Simulation summary

1. CrNbO3 (R-3): PBEsol mean atomic volume 10.4 Å^3/atom
2. Ni12AlP3 (P4/mmm), at 6 GPa: PBEsol theoretical energy band gap 0.00 eV
3. SiO2 (P6322), -2.4% uniaxial strain along [0001]: r2SCAN CBM effective mass 0.58 m₀; vs measured: SiO2 (amorphous): electron mass 0.5 m_e (film, tunnelling effective mass, thermally grown thin oxide, Fowler-Nordheim tunnelling)
4. H6LiMnTl2 (P-3m1): PBEsol DOS within ~0.2 eV of EF 0.309 states/eV per atom, degree of spin polarisation around EF -99.84 %, G_VRH 9.62 GPa, Young's modulus E in the Hill approximation 25.05 GPa, stiffness matrix element C11 33.23 GPa, stiffness matrix element C12 9.61 GPa